{"formula": "monoclinic As4HfPd4TiZr", "sg": "Pm, No. 6", "case": "Sc-for-Zr substitution (Sc_Zr), 1 out of 4", "xc": "SG4", "remark": "doubtful: it includes the strain energy of another functional's geometry", "substitution energy [eV]": -0.19}
{"formula": "L21 AlCo2Ta", "case": "Sn-for-Al substitution (Sn_Al), 1 out of 8", "xc": "optB86b-vdW", "D(E) averaged from about 0.4 eV below to about 0.4 eV above E_F [states/eV per atom]": 0.632, "near-E_F spin polarization [%]": -18.06, "total spin moment per cell [μ_B]": 15.15, "maximum site-projected spin moment [μ_B]": 0.939}
{"formula": "monoclinic Cu2PbTe3", "sg": "Cm, No. 8", "xc": "HSE06 hybrid DFT", "calculated energy band gap [eV]": 0.00}
{"formula": "orthorhombic NbO8Ti3", "sg": "Pmm2, No. 25", "case": "neutral Ti vacancy (V_Ti) (site 3 of 3), 24-atom simulation cell, with respect to the elemental phases", "xc": "vdW-DF3-opt2", "remark": "doubtful: it includes the strain energy of another functional's geometry", "defect formation energy [eV]": 10.22}
{"formula": "orthorhombic MgRhZr(001)", "sg": "Pnma, No. 62", "case": "t_film = 16.3 Å", "xc": "DFT-LDA", "D(E) averaged from about 0.2 eV below to about 0.2 eV above E_F [states/eV per atom]": 0.707}
{"formula": "RuNi2Cu2Al5", "case": "(110) film, about 8 Å thick (on the ordered crystal's own axes), with Pt for the outermost Al", "xc": "BEEF-vdW", "D(E) averaged from about 0.2 eV below to about 0.2 eV above E_F [states/eV per atom]": 0.627}
{"formula": "rhombohedral AlCoNiPt", "sg": "R3m, No. 160", "xc": "EAM (force field)", "remark": "doubtful: it relaxed to a cell whose proportions differ from the given one's by over 8%", "C44 [GPa]": 47.05, "Poisson's ratio (Hill)": 0.358, "longitudinal sound speed in the polycrystalline material [km/s]": 4.569, "transverse wave speed c_T in a polycrystalline solid [km/s]": 2.147, "Debye temperature Θ_D from the average sound velocity [K]": 304.8}
{"formula": "wurtzite-stannite Cu2HgS4Si", "xc": "evGW0@r²SCAN", "calculated energy band gap [eV]": 1.26}
{"formula": "CuHf2Bi3", "sg": "P-4m2", "case": "neutral Bi interstitial, 24-atom cell", "xc": "optB88-vdW", "D(E) averaged from about 0.4 eV below to about 0.4 eV above E_F [states/eV per atom]": 0.453}
{"formula": "orthorhombic Pb3SeSn2Te4", "sg": "Imm2, No. 44", "xc": "HSE06 hybrid DFT", "average volume per atom [Å³ per atom]": 32.8}
{"formula": "orthorhombic BiLa2SbScZr", "sg": "Imm2, No. 44", "xc": "PET-OMat-S (machine-learned potential)", "bulk modulus K [GPa]": 60}
{"formula": "monoclinic Cu2O5Y2(100)", "sg": "C2/m, No. 12", "case": "t_film = 11.5 Å", "xc": "HSE06 hybrid DFT", "remark": "doubtful", "E_vac − E_F [eV]": 4.92}
{"formula": "orthorhombic GeLa2S5", "sg": "Pbam, No. 55", "case": "neutral interstitial Li (Li_i), 32-atom simulation cell, with respect to the elemental phases", "xc": "r²SCAN-L", "remark": "doubtful: it includes the strain energy of another functional's geometry", "defect formation energy [eV]": -1.72}
{"formula": "Ag2Mo2O7", "sg": "P-1", "case": "Hg substituting for Ag (5-fold site), 1 in 8", "xc": "DFT-LDA", "remark": "doubtful: it includes the strain energy of another functional's geometry", "substitution energy [eV]": 0.33}
{"formula": "monoclinic Al4Co2NiRu", "sg": "C2, No. 5", "xc": "DFT (PBEsol)", "D(E) averaged from about 0.4 eV below to about 0.4 eV above E_F [states/eV per atom]": 0.407, "near-E_F spin polarization [%]": -0.14, "maximum site-projected spin moment [μ_B]": 0.108}
{"formula": "MnFe9Co2", "sg": "P4/mmm", "case": "neutral Fe vacancy (site 1 of 4), 24-atom cell, from the pure elements", "xc": "SevenNet-0 (machine-learned potential)", "defect formation energy [eV]": 1.45}
{"formula": "Ca2Ni4AlGa3", "sg": "C222", "xc": "DFT-LDA", "calculated energy band gap [eV]": 0.00}
{"formula": "Ti5V8", "sg": "R-3m", "xc": "MS0", "D(E) averaged from about 0.4 eV below to about 0.4 eV above E_F [states/eV per atom]": 1.661}
{"formula": "monoclinic NbS8Sn3", "sg": "C2/m, No. 12", "case": "sheet, 2 monolayers", "xc": "rVV10", "remark": "doubtful: the cells may differ in a second way, such as a distortion that only some of them made, so their differences needn't come from the stated change", "E_vac − E_F [eV]": 5.89}
{"formula": "monoclinic AlGaSe3", "sg": "C2/m, No. 12", "xc": "rev-vdW-DF2", "lowest ω_opt(Γ) (< 0 if imaginary) [1/cm]": 38.62}
{"formula": "monoclinic Al5InSb6", "sg": "Pm, No. 6", "case": "neutral Sb vacancy (V_Sb) (site 5 of 6), simulation box of 24 atoms", "xc": "r2SCAN meta-GGA", "mean radial displacement of the defect's first coordination shell (positive outward) [Å]": -0.191, "largest displacement of a host atom [Å]": 0.724}
{"formula": "monoclinic Au3Ga2Pd3Sr2", "sg": "C2/m, No. 12", "xc": "SCAN", "remark": "doubtful: it includes the strain energy of another functional's geometry", "ΔH_f [eV per atom]": -0.71}
{"formula": "F2O6P2Zr", "case": "H-for-F substitution (H_F) in a sheet, 1 out of 6", "xc": "HISS", "remark": "doubtful", "electron affinity [eV]": 2.27}
{"formula": "monoclinic Pb5Se3SnTe3", "sg": "Cm, No. 8", "case": "neutral Se vacancy (V_Se) (site 1 of 3), simulation box of 36 atoms", "xc": "r2SCAN meta-GGA", "mean radial displacement of the defect's first coordination shell (positive outward) [Å]": -0.077, "largest displacement of a host atom [Å]": 0.494}
{"formula": "monoclinic Mg3N8Si3Y2", "sg": "Pm, No. 6", "case": "neutral N vacancy (V_N) (site 1 of 6), simulation box of 32 atoms", "xc": "DFT (PBEsol)", "total spin moment per cell [μ_B]": 0.970, "maximum site-projected spin moment [μ_B]": 0.047}
{"formula": "tetragonal Fe6Mn3Ni2Pd", "sg": "P4mm, No. 99", "case": "Co-for-Ni substitution (Co_Ni) (next to 8 Fe and 4 Mn), 1 out of 8", "xc": "PET-OMat-S (machine-learned potential)", "substitution energy [eV]": 0.01}
{"formula": "trigonal LaN2V(10-10)", "sg": "P3121, No. 152", "case": "t_film = 11.2 Å", "xc": "HSE06 hybrid DFT", "D(E) averaged from about 0.2 eV below to about 0.2 eV above E_F [states/eV per atom]": 0.221, "near-E_F spin polarization [%]": 44.51, "maximum site-projected spin moment [μ_B]": 1.133}
{"formula": "rhombohedral BaI6SrTl2", "sg": "R3, No. 146", "xc": "DFT-LDA", "average volume per atom [Å³ per atom]": 44.8}
{"formula": "trigonal KLiO4S", "case": "Cd-for-Li substitution (Cd_Li), 1 out of 6", "xc": "DFT (PBEsol)", "calculated largest E_g near the Fermi energy [eV]": 2.591, "calculated E_gap (HOMO-LUMO) [eV]": 0.631}
{"formula": "Ge2Si", "sg": "Cm", "case": "Ga substituting for Si (site 2 of 4), 6.25% Ga", "xc": "DFT-LDA", "calculated E_gap (HOMO-LUMO) [eV]": 0.000, "calculated largest E_g near the Fermi energy [eV]": 0.218}
{"formula": "CaLaPt4In2", "sg": "P-6m2", "case": "Fe substituting for Pt (next to 3 Ca, 3 In, 1 La and 4 Pt), 1 in 16", "xc": "PBEsol+SOC", "remark": "doubtful", "total spin moment per cell [μ_B]": 2.248}
{"formula": "monoclinic BrCoSe", "sg": "C2/m, No. 12", "case": "sheet, 4 monolayers", "xc": "r²SCAN+rVV10", "ionization energy [eV]": 5.75}